Computed values

Formula; Space group; Case; Method; Remark; Specific surface energy [J/m^2]
Ti2HfN3(10-10) surface; P-3m1, No. 164; 10.7 Å film; MACE-MPA-0 (machine-learned potential); -; 2.53
SnSeTe(11-20) surface; P3m1, No. 156; 4.1 Å film; PBEsol; -; 0.39
PtRu3(1 0 0) surface; Imm2, No. 44; 4.1 Å film; LDA; doubtful: it includes the strain energy of another functional's geometry; 3.47
Al3AsSb2; Imm2; (010) surface, 12.7 Å film; PBE+D3; doubtful: it includes the strain energy of another functional's geometry; 0.71
SnMn3(0001) surface; P63/mmc, No. 194; 4.3 Å film; MACE-MPA-0 (machine-learned potential); -; 1.15
ilmenite-type SnMgO3(0001) surface; R-3, No. 148; 9.5 Å film; PBE; -; 0.84
rutile HfO2; P42/mnm; (001) surface, 4.8 Å film; PBE; doubtful: it includes the strain energy of another functional's geometry; 2.25
AuYGe(11-20) surface; P63mc, No. 186; 4.5 Å film; PBE; -; 1.13
TiWC2(11-20) surface; P-6m2, No. 187; 5.4 Å film; SevenNet-0 (machine-learned potential); -; 1.99
NiCuSe2S2; P2/m; (110) surface, 5.8 Å film; LDA; doubtful: it includes the strain energy of another functional's geometry; 0.40
CoIrGe2(0 0 1) surface; P21, No. 4; 9.6 Å film; PBE; doubtful: it includes the strain energy of another functional's geometry; 1.04
rhombohedral Al4C3; R-3m; (11-20) surface, 8.4 Å film; LDA; doubtful: it includes the strain energy of another functional's geometry; 2.20